Calculated properties

[DD-r²SCANH] La2SmO3I3 (space group Cmme) (remark: 4f levels left out): computed E_gap = 5.6 eV
[r2SCAN meta-GGA] (110)-oriented ordered Ba2.5Sr3.5ScInIr2O12 surface (space group P2): γ_surf = 0.9 J/m2
[a learned potential, on slabs that it relaxed and DFT didn't] gadolinium titanate pyrochlore: weighted surface energy ⟨γ⟩ from the Wulff construction (slabs optimised with an ML potential, not with DFT) = 1.41 J/m2, relative area of the predominant {hkl} family on the equilibrium crystal shape (ECS), from MLIP-optimized slabs without DFT reoptimization = 99 %, equilibrium crystal shape (ECS) flatness (slabs relaxed by ML potential, not DFT) = 1, Wulff shape elongation (MLIP-relaxed slabs, no DFT relaxation) = 1, Wulff shape sphericity (MLIP-relaxed slabs, no DFT relaxation) = 0.93
[r2SCAN meta-GGA] YMg3BeB27 (space group Cm): magnetic moment = 0.0 μB/atom
[HSE06 hybrid DFT] Ca3AuV12O32 (space group P1) (remark: the magnetic order is undecided): highest magnetic moment on any atom = 0.76 μ_B, saturation magnetic polarisation Js = 0.05 T, magnetic energy difference ΔE = E_other − EFM (lowest-energy other order) = 0.0 meV per magnetic atom
[r2SCAN meta-GGA] HgBe2Se3 (space group Cc): high-frequency dielectric constant ε∞ (r2SCAN) = 7.01
[r2SCAN meta-GGA] ordered Sr6Ti5Ge0.5Si0.5O18 (space group P2/m): computed E_gap = 2.3 eV
[r2SCAN meta-GGA] Ni2GaGe3 (space group R3m): D_calc = 7.46 g/cc, energy relative to competing phases = 39 meV/atom, cohesive energy of the solid = 4.16 eV/atom, density of states at the Fermi energy = 0.31 per eV per atom
[HSE06 hybrid DFT] Sr4Bi2O9 (space group P2_1/c): computed min. direct gap = 2.15 eV, computed energy gap including spin-orbit interaction = 2.15 eV
[r²SCAN+rVV10] KTbCl4 (space group P4/nbm), (211) surface, against: Si (remark: about 0.4 eV less on a face of like energy; 4f levels left out): semilocal ionization energy = 7.47 eV, CBM depth below vacuum (semi-local functional) = 3.56 eV
[r²SCAN+D4] La5Pt2Bi3Sb2 (space group P-3m1): magnetic moment = 0.0 μB/atom
[r2SCAN meta-GGA] RuV(BO3)2 (space group R-3): D_calc = 4.95 g/cc, energy relative to competing phases = 50 meV/atom, cohesive energy of the solid = 6.23 eV/atom
[r2SCAN meta-GGA] SrMgCdP2 (space group P2_1/c), temperature: 300, carriers: holes, doping: 19: μh (AMSET, 300 K, second-best axis) = 51 cm2/V·s, relative contribution of polar optical phonons to hole scattering in the pure crystal at room temperature = 98 %, Fröhlich scattering rate for holes in the pristine material at room temperature = 57.7 per ps, AMSET-calculated mobility at room temperature for a hole concentration of 10¹⁹ cm⁻³ = 61 cm2/V·s, AMSET electrical conductivity at room temperature for a hole concentration of 10¹⁹ cm⁻³ = 98 S/cm, p-type PF_max (AMSET, best axis, 300 K) = 26.5 μW/(cm K²)
[PBE0] LiCa7Mg15GaO24 (space group P3m1): magnetic moment = 0.0 μB/atom
[r2SCAN meta-GGA] Rb2Pb2O3 (space group I2_13) (remark: no self-trapped carrier was found): self-trapping energy of the hole polaron = 0.00 eV
[r2SCAN meta-GGA] Be2GaSi2N5 (space group P2_1): ΔHf = -1.2 eV/atom
[r2SCAN meta-GGA] (110)-oriented Ga19Sn5SbO40 surface (space group Cm): γ_surf = 1.2 J/m2
[r2SCAN meta-GGA] Y2AlN3 (space group Pnma), neutral missing nitrogen atom: vacancy-induced change in total magnetic moment = 0.00 μ_B
[r²SCAN+rVV10] SrAu2S2 (space group I4_1/amd): ΔHf = -1.0 eV/atom
[HSE06 hybrid DFT] PmCuO2 (space group R-3m) (remark: 4f levels left out): computed E_gap = 3.8 eV
[r2SCAN meta-GGA] ordered Ga0.5Al1.5O3 (space group Pc) (remark: without LO-TO splitting): highest phonon wavenumber at q = 0 (without LO–TO splitting) = 794 cm⁻¹
[r²SCAN+rVV10] Bi4Mg3Te9 (space group C2/m): K0 = 38 GPa
[HSE06 hybrid DFT] BaSrTiO4 (space group P4/nmm): computed min. direct gap = 3.58 eV, computed energy gap including spin-orbit interaction = 3.47 eV
[r²SCAN+rVV10] CoSiTe (space group P21/c): D_calc = 7.04 g/cc, energy relative to competing phases = 163 meV/atom, cohesive energy of the solid = 4.26 eV/atom
[r2SCAN meta-GGA] (0001)-oriented In2Sn4Te surface (space group P-3m1): workfunction = 5.3 eV
[r2SCAN meta-GGA] Ta4BeSi3As4 (space group P-4m2), (001) surface: γ_surf = 0.8 J/m2
[r2SCAN meta-GGA] (010)-oriented orthorhombic lanthanum gallate surface (space group Pnma): γ_surf = 1.3 J/m2
[r2SCAN meta-GGA] (113)-oriented Cu13Ge2 surface (space group P-1) (remark: on (113), next to Cu): DFT-r2SCAN reaction barrier for H2O dissociation from the adsorbed molecular precursor = 1.13 eV, DFT-r2SCAN reaction barrier for H2O dissociation starting from the free molecule and clean surface = 0.82 eV, final-state energy for H2O dissociation onto adjacent sites (r2SCAN) = -0.52 eV, TS energy for H2O bond scission calculated with the r2SCAN meta-GGA = 0.82 eV
[r2SCAN meta-GGA] Ti3ON3 (space group I-43m): D_calc = 4.49 g/cc, energy relative to competing phases = 58 meV/atom, cohesive energy of the solid = 6.54 eV/atom, density of states at the Fermi energy = 0.20 per eV per atom
[r2SCAN meta-GGA] ZnWN2 (space group P63/mmc), elements: metals: lowest E_f (antisite pair) = 5.87 eV
[DFT (PBEsol)] (112)-oriented NbMoN3 surface (space group Cmcm): workfunction = 3.8 eV
[r2SCAN meta-GGA] Gd2GaTaO7 (space group Imma): ΔHf = -3.2 eV/atom